{"compound": "Cd₄ZnS₅", "space_group": "#160", "method": "PET-MAD-S 1.6 (machine-learned potential)", "V/N [Å³ per atom]": 24.2}
{"compound": "Na2InGaSe4", "space_group": "Amm2", "method": "MACE-MPA-0 (machine-learned potential)", "V/N [Å³ per atom]": 29.5}
{"compound": "HfVO4", "space_group": "C2/m", "method": "mBEEF", "highest spin magnetic moment among all atomic sites [μ_B]": 1.066}
{"compound": "Au₂HgSiSSe₃", "space_group": "#8", "method": "optB88-vdW+U", "remark": "doubtful", "hole conductivity effective mass (directional harmonic mean) [mₑ]": 0.462}